| Crystal | Symmetry | Method | Result |
|---|---|---|---|
| HfCoIrZn | F-43m | r2SCAN meta-GGA | states at the Fermi level 0.32 per eV per atom |
| monoclinic La₂PtSi₂ | C2/m | HSE06 hybrid DFT | calculated band gap 0.0 eV |
| monoclinic Na₂ZnGeO₄ | Pc | r2SCAN meta-GGA | quadrupole coupling size (Ge) 3.59 MHz; highest NQR line (Ge) 0.591 MHz |
| hexagonal La₅InAl₅ | P-6m2 | r2SCAN meta-GGA | volume 27 Å³ per atom |
| Sc8C5 | C2/m | r2SCAN meta-GGA | reflectance (450 nm) 34 %; reflectance (550 nm) 37 %; reflectance (633 nm) 41 %; reflectance (650 nm) 43 % |
| tetragonal SrCaCd₂F₈ | I-4m2 | r2SCAN meta-GGA | hole mass (in the ab plane) 3.3 m_e; hole mass (along c) 6.8 m_e |
| SrIr3Ge7 | R-3c | r2SCAN meta-GGA | unscreened plasma energy of free electrons 2.42 eV; least unscreened plasma energy over polarisations 2.04 eV; lowest plasmon 17.72 eV; sunlight absorbed by an opaque piece 51 %; daylight through a 10 nm film 21 %; width of hyperbolic range 0.00 eV |
| rhombohedral La₅BiAs₄ | R-3m | r2SCAN+rVV10 | formation energy -1.7 eV per atom |